1. YCoW₂O₈ (space group P2, #3): r2SCAN+U density 7.48 g/cm³, energy above competing phases 38 meV/atom
2. yttrium carbodiimide (Y₂(CN₂)₃) (space group C2/m, #12): r2SCANh volume 12.7 Å³/atom
3. BiInO₂ (space group R3̄m, #166): r2SCAN+rVV10 shear modulus 41 GPa, Young's modulus 112 GPa
4. EuNiSi₃ (space group I4mm, #107): r2SCAN meta-GGA bulk modulus 106 GPa
5. Y₃Zr₂Sb₃ (space group P6₃/mcm, #193): r2SCAN+rVV10 formation energy -1.05 eV/atom
6. Nb₂FeCo₃ (112̄0) surface (space group P6₃/mmc, #194): r2SCAN meta-GGA work function 4.27 eV
7. Ge₂As₂Te₅ (space group P3̄m1, #164): HSE06 hybrid DFT computed band gap 0.48 eV
8. Nb3B2 (space group P4/mbm): r2SCAN meta-GGA shear modulus 178 GPa, Young's modulus 429 GPa
9. MgCd₄Se₅ (space group P3m1, #156): r2SCAN meta-GGA formation energy -0.90 eV/atom
10. Ag₃SbO₄ (space group P4̄3n, #218): r2SCAN meta-GGA density 6.85 g/cm³, energy above competing phases 136 meV/atom, cohesive energy 3.43 eV/atom
11. aluminum arsenite (AlAsO₃) (space group R3̄, #148), (0001) surface: band alignment in G0W0 (on r2SCAN's bands) ionisation energy by G0W0 at the most stable face 7.60 eV, electron affinity by G0W0 1.14 eV
12. ZrTi₃Ge₂ (space group I4mm, #107): r2SCAN meta-GGA bulk modulus 130 GPa